DFT results

## monoclinic Sb₂S₃ (antimony(III) sulfide) in C2/m
r2SCAN+rVV10 results
density: 4.43 g/cm³
energy above competing phases: 69 meV/atom
cohesive energy: 3.21 eV/atom
observed: Sb2S3 (Pnma): cohesive energy 3.12 eV per atom (heats of formation); Sb2S3 (stibnite, Pnma): density 4.57 g/cm³ (298 K)

## Li4VCl6F in F-43m
r2SCAN+U results
density: 2.00 g/cm³
energy above competing phases: 47 meV/atom

## orthorhombic CaMnO₄Pb in Aea2
r2SCAN meta-GGA results
density: 6.99 g/cm³
energy above competing phases: 93 meV/atom
cohesive energy: 4.92 eV/atom

## trigonal I₃LiSr in P3m1
r2SCAN+rVV10 results
density: 3.92 g/cm³
energy above competing phases: 47 meV/atom
cohesive energy: 3.25 eV/atom

## rhombohedral Ni₂O₃ (dinickel trioxide) in R-3c
r2SCAN+U results
density: 6.03 g/cm³
states at Fermi level: 0.30 per eV per atom
observed: Ni2O3 (phase not stated): density 4.83 g/cm³

## tetragonal F₅ORb₂Ta in I4
r2SCAN+rVV10 results
density: 4.64 g/cm³
energy above competing phases: 51 meV/atom
cohesive energy: 5.24 eV/atom

## PbGeF6 in P-1
r2SCAN meta-GGA results
density: 6.41 g/cm³
cohesive energy: 4.18 eV/atom

## Ag2HgSI2 in C2221
r2SCAN meta-GGA results
density: 6.22 g/cm³
energy above competing phases: 23 meV/atom
cohesive energy: 2.22 eV/atom
observed: Ag2HgSI2 (orthorhombic): density 6.35 g/cm³ (X-ray density)